First-principles data

At the PBEsol on r2SCAN geometries level, glide by [001] on the (110) slip plane of cubic nickel monoaluminide (Pm3̄m) (remark: not checked against measurements) shows a γus (normal relaxation only) of 1314 mJ/m². According to HSE06 on r2SCAN geometries, the γ-line for a rigid shift of 1/3[11̄00] on the (0001) plane of hexagonal zinc oxide (P6₃mc) (in the glide set, with 10×10²⁰ free holes per cm³) (remark: not checked against measurements) has a γus (normal relaxation only) of 982 mJ/m² and a generalized stacking fault energy (GSFE) at the end of the slip path, relaxed only normal to the fault plane of 80.3 mJ/m². According to r²SCAN, glide by [001] on the (110) slip plane of cubic cobalt aluminide (Pm3̄m) (remark: not checked against measurements) has a γus (normal relaxation only) of 2238 mJ/m², a normalized displacement at the GSFE curve maximum, with atoms relaxed only normal to the fault plane of 0.5 and an ideal shear strength (atoms relaxed only normal to the slip plane) of 24.89 GPa. At the HSE06 on r2SCAN geometries level, glide by [100] on the (001) slip plane of tetragonal germania (P4₂/mnm) (between atomic planes 1.44 Å apart) (remark: not checked against measurements) shows a γus (normal relaxation only) of 5364 mJ/m².